DFT results

| formula | symmetry | functional | remark | formation energy per atom [eV/atom] |
|---|---|---|---|---|
| HfAuCl6 | P-1 | PET-OMat-S (machine-learned potential) | doubtful: it includes the strain energy of another functional's geometry | -1.35 |
| ScLa2Al2 | Cmmm | mBEEF | doubtful: it relaxed to a cell whose proportions differ from the given one's by over 8% | -0.28 |
| MgHg2Cd2S5 | Imm2 | r2SCAN-L | - | -0.69 |
| Ti2WCu | Fm-3m | DFT (LDA) | - | -0.06 |
| AlB2-type YB2 | - | rev-vdW-DF2 | - | -0.64 |
| trigonal B4NP2Sb | P3m1 | DFT-HSE06 | - | 0.16 |
| orthorhombic WVS4 | Amm2 | BEEF-vdW | - | -0.88 |
| Zr2IrNi3 | R-3m | DFT-r2SCAN | - | -0.56 |
| orthorhombic HgCs2ClBr3 | Immm | DFT (LDA) | - | -1.61 |
| monoclinic Sc2Y4C3 | C2/m | DFT-HSE06 | - | -0.46 |
| trigonal NbTa4HfC6 | P3m1 | optB86b-vdW | - | -0.76 |
| CdZn2Te3 | Cc | PBEsol+D3 | - | -0.22 |
| tetragonal Ru2LaSiP | I4mm | AM05 | - | -1.02 |
| orthorhombic NiRhLaCa | Amm2 | r2SCAN+rVV10 | doubtful: it includes the strain energy of another functional's geometry | -0.37 |
| BaTiP2O8 | P-3m1 | DFT-HSE06 | - | -2.86 |
| hexagonal TaAs2 | P6422 | DFT-HSE06 | - | -0.16 |
| monoclinic HgZnPt2Hf2 | C2/m | r2SCAN+SOC | - | -0.82 |
| rhombohedral NiSrGe2 | R-3m | r2SCAN+rVV10 | doubtful: it includes the strain energy of another functional's geometry | -0.55 |
| Cu2ZnGeTe4 | I-42m | BEEF-vdW | - | -0.19 |
| trigonal Hf2S | P-3m1 | r2SCAN-L | - | -1.09 |
| cubic PbOsNbLi | F-43m | RPA@r2SCAN | - | -0.05 |
| Ta2Mo2CN | P-3m1 | DFT-r2SCAN | - | -0.43 |
| PbMg2SeTe2 | Cm | MACE-MPA-0 (machine-learned potential) | - | -0.76 |
| tetragonal InLaO | P4/nmm | MACE-MPA-0 (machine-learned potential) | - | -2.21 |
| monoclinic Zn2Sn3SeSTe3 | Cm | r2SCAN+rVV10 | - | -0.38 |
| NaZnP | P63/mmc | DFT-HSE06 | doubtful: it includes the strain energy of another functional's geometry | -0.48 |
| rhombohedral Ga7NP3As3 | R3m | WC | doubtful: it includes the strain energy of another functional's geometry | -0.27 |
| rhombohedral BiInK2I6 | R-3 | PET-MAD-S 1.6+D3(BJ) (machine-learned potential) | - | -1.21 |
| orthorhombic Ga4PAs2Bi | Amm2 | r2SCAN+rVV10 | - | -0.26 |
| SrPbCu2O2Se2 | P3m1 | DFT-r2SCAN | doubtful: it includes the strain energy of another functional's geometry | -1.11 |
| hexagonal AuSrP | P-6m2 | DFT-r2SCAN | - | -1.03 |
| trigonal Al2SrH2 | P-3m1 | revTPSS | doubtful: it includes the strain energy of another functional's geometry | -0.33 |